| crystal | case | theory | remark | electron energy at the peak of the ionisation cross section [eV] |
|---|---|---|---|---|
| gaseous TeMeCl | name: chloro(methyl)tellurium | binary-encounter-Bethe (BEB) theory on G0W0 levels//ωB97X-D3(BJ) | not checked against measurements | 60 |